Compound; Space group; Case; Method; Remark; Solute-induced change in volume ΔV per atom of manganese, referenced to the pure matrix [Å3]
W; Im-3m; ordered alloy with Mn on 1 of 16 W sites, neutral W15Mn cell of symmetry Pm-3m; r²SCAN; good to about 1 Å³; -2.5